Computed values

* CrO$_2$·H$_2$O [P1, No. 1]: r2SCAN average volume per atom 9.5 Å3/atom
* intermetallic Sc$_3$Rh$_2$PtSn$_3$ [P$\bar{6}$2m, No. 189]: r2SCAN average volume per atom 19.0 Å3/atom
* Na$_3$Cu$_2$SiP$_3$ [Pmmn, No. 59]: r2SCAN+rVV10 average volume per atom 17.3 Å3/atom
* Ta$_2$WC$_2$Te$_2$ [P$\bar{3}$m1, No. 164]: r2SCAN+rVV10 average volume per atom 16.5 Å3/atom